DFT results

[r²SCAN] Y₅RhAu₂ (Pbam): color coordinate L* = 75, colour parameter a* = 1, CIELAB b* (+ yellow, − blue) = 10, C* value in CIELAB color space = 10
[r²SCAN] YbPdZn (Pnma): color coordinate L* = 83, colour parameter a* = -3, CIELAB b* (+ yellow, − blue) = 3, C* value in CIELAB color space = 4
[r²SCAN] Y₂Pt₄InGe₃ (P4̄m2): color coordinate L* = 73, colour parameter a* = 4, CIELAB b* (+ yellow, − blue) = 6, C* value in CIELAB color space = 8
[r²SCAN] Zr₅SnGe₂ (I4/mcm): color coordinate L* = 73, colour parameter a* = 0.00, CIELAB b* (+ yellow, − blue) = 3, C* value in CIELAB color space = 3
[r²SCAN] BaCuZn (C2/m): color coordinate L* = 81, colour parameter a* = -2, CIELAB b* (+ yellow, − blue) = 12, C* value in CIELAB color space = 12
[r²SCAN] LaZnGaAl₂ (I4̄m2): color coordinate L* = 82, colour parameter a* = 2, CIELAB b* (+ yellow, − blue) = -3, C* value in CIELAB color space = 3
[r²SCAN] La₂Pd₃ZnSi₄ (P4̄m2): color coordinate L* = 75, colour parameter a* = 0.00, CIELAB b* (+ yellow, − blue) = 4, C* value in CIELAB color space = 4
[r²SCAN] Y₃Pd₂In (P4/mmm): color coordinate L* = 76, colour parameter a* = -3, CIELAB b* (+ yellow, − blue) = 10, C* value in CIELAB color space = 10
[r2SCAN+rVV10] Sr3Pd2As3 (Cmcm): color coordinate L* = 70, colour parameter a* = -2, CIELAB b* (+ yellow, − blue) = 3, C* value in CIELAB color space = 3
[r²SCAN] MgAg14Sn (P4/mmm): color coordinate L* = 93, colour parameter a* = 0.00, CIELAB b* (+ yellow, − blue) = 7, C* value in CIELAB color space = 7
[r²SCAN] Li₆Ir₂Ga (R3̄m): color coordinate L* = 82, colour parameter a* = -1, CIELAB b* (+ yellow, − blue) = 2, C* value in CIELAB color space = 3
[r2SCAN+rVV10] BaRuGe (P4/nmm): color coordinate L* = 70, colour parameter a* = -3, CIELAB b* (+ yellow, − blue) = 2, C* value in CIELAB color space = 4